Relaxed structures from a DFT study of the reaction Rh(cod)(Cp)* + O* → Rh(cyclo[CCH2CH2CHCHCH2CH2CH])(Cp)* + OH* on Rh(211) precovered with 7.9 O per nm²

They can include metastable forms and reference structures, such as a clean host or a free molecule. Learned potentials proposed many of the starting structures, and made any amorphous part.

A slab (O14Rh120), relaxed in rev-vdW-DF2 with the first 60 atoms held:
134
Lattice="13.4753 0 0 -2.6951 13.2031 0 0 0 27.5" pbc="T T F"
Rh 6.738 0 6
Rh -0.27 1.32 6
Rh 6.199 2.641 6
Rh -0.808 3.961 6
Rh 5.66 5.281 6
Rh -1.347 6.601 6
Rh 5.121 7.922 6
Rh -1.887 9.242 6
Rh 4.582 10.562 6
Rh -2.426 11.883 6
Rh 2.156 0.44 6.778
Rh 8.624 1.76 6.778
Rh 1.617 3.081 6.778
Rh 8.085 4.401 6.778
Rh 1.078 5.721 6.778
Rh 7.546 7.042 6.778
Rh 0.539 8.362 6.778
Rh 7.007 9.682 6.778
Rh 0 11.002 6.778
Rh 6.468 12.323 6.778
Rh 11.05 0.88 7.556
Rh 4.043 2.2 7.556
Rh 10.511 3.521 7.556
Rh 3.504 4.841 7.556
Rh 9.972 6.161 7.556
Rh 2.965 7.482 7.556
Rh 9.433 8.802 7.556
Rh 2.426 10.122 7.556
Rh 8.894 11.443 7.556
Rh 1.887 12.763 7.556
Rh 0 0 8.334
Rh 6.468 1.32 8.334
Rh -0.539 2.641 8.334
Rh 5.929 3.961 8.334
Rh -1.078 5.281 8.334
Rh 5.39 6.601 8.334
Rh -1.617 7.922 8.334
Rh 4.851 9.242 8.334
Rh -2.156 10.562 8.334
Rh 4.312 11.883 8.334
Rh 8.894 0.44 9.112
Rh 1.887 1.76 9.112
Rh 8.355 3.081 9.112
Rh 1.347 4.401 9.112
Rh 7.816 5.721 9.112
Rh 0.808 7.042 9.112
Rh 7.277 8.362 9.112
Rh 0.27 9.682 9.112
Rh 6.738 11.002 9.112
Rh -0.269 12.323 9.112
Rh 4.312 0.88 9.89
Rh 10.78 2.2 9.89
Rh 3.773 3.521 9.89
Rh 10.241 4.841 9.89
Rh 3.234 6.161 9.89
Rh 9.702 7.482 9.89
Rh 2.695 8.802 9.89
Rh 9.163 10.122 9.89
Rh 2.156 11.443 9.89
Rh 8.624 12.763 9.89
Rh -0.267 1.301 10.64
Rh 12.663 3.927 10.634
Rh 12.119 6.58 10.622
Rh 5.096 7.942 10.646
Rh 4.561 10.592 10.637
Rh -2.421 11.858 10.636
Rh 6.717 0.032 10.671
Rh 6.164 2.664 10.677
Rh 5.645 5.307 10.655
Rh 11.582 9.21 10.678
Rh 8.584 1.768 11.429
Rh 1.637 3.053 11.385
Rh 8.053 4.398 11.428
Rh 1.082 5.676 11.424
Rh 7.51 7.049 11.409
Rh 0.502 8.324 11.438
Rh 6.968 9.686 11.419
Rh -0.002 10.971 11.387
Rh 6.452 12.347 11.386
Rh 2.136 0.403 11.477
Rh 2.959 7.461 12.132
Rh 9.429 8.794 12.146
Rh 11.057 0.879 12.183
Rh 4.004 2.208 12.235
Rh 10.517 3.54 12.161
Rh 3.489 4.837 12.191
Rh 9.959 6.175 12.151
Rh 2.402 10.109 12.184
Rh 8.889 11.433 12.173
Rh 1.858 12.751 12.167
Rh -1.028 5.205 12.9
Rh 12.909 2.575 13.007
Rh 5.947 4.093 13.016
Rh 4.852 9.365 12.982
Rh 4.256 11.999 13.012
Rh 10.769 13.113 12.966
Rh 6.419 1.431 13.075
Rh 5.416 6.758 13.063
Rh -1.577 7.762 13.116
Rh 11.257 10.452 13.054
Rh 7.838 5.765 13.692
Rh 0.83 6.881 13.74
Rh 7.27 8.433 13.733
Rh 6.743 11.11 13.722
Rh 8.403 3.213 13.798
Rh 1.344 4.235 13.779
Rh 0.344 9.493 13.775
Rh -0.319 12.136 13.792
Rh 8.913 0.565 13.908
Rh 1.807 1.531 13.871
Rh 10.762 2.277 14.439
Rh 10.382 4.996 14.44
Rh 8.689 12.769 14.435
Rh 9.068 10.213 14.493
Rh 9.6 7.561 14.649
O 0.397 2.711 14.709
Rh 2.873 8.377 14.654
O -1.107 10.475 14.668
Rh 2.428 10.966 14.681
O 5.379 12.157 14.662
Rh 4.544 0.312 14.761
O 5.185 4.461 14.828
Rh 3.569 5.686 14.832
O 4.046 9.881 14.795
O 11.321 6.742 14.86
O 4.703 7.233 14.888
O 5.871 1.721 14.956
Rh 4.124 2.822 14.982
O 8.963 2.025 15.285
O 2.623 4.088 15.32
O 1.914 6.83 15.348
O 0.933 11.968 15.394
O 2.937 1.372 15.493
O 8.256 8.702 15.469
